crystal, system, theory, remark, harmonic vibrational wavenumber ν̃ [cm⁻¹]
Si(001)-2×1 with all other surface sites capped by H, "band of the scissor of SiH2 bonded to Cl and Sn (one mode per cell) at the reacting site after the step SiH2Cl2(g) → SiH2Cl* + Cl* (at the two atoms of one dimer (bare Si and bare Sn)), 2.4 nm² supercell", rev-vdW-DF2, the product may have lower forms, 896
"dried a-SiO₂ surface (strained, exposed Si, 1.4 free OH nm⁻²)", "band of the O-H stretch of OH bonded to Si (one mode per cell) at the reacting site before the step O-H* + SiMe3(NMe2) → O-SiMe3* + HNMe2, 1.5 nm² supercell", DFT (PBEsol), "such values missed their lab check in r2SCAN+rVV10; one small patch, and a learned potential made the glass", 3744